Calculated properties

| crystal | space group | system | theory | surface energy [J/m²] |
|---|---|---|---|---|
| Li2AgCd(100) surface | F-43m | film thickness 4.6 Å | GGA-PBEsol | 0.76 |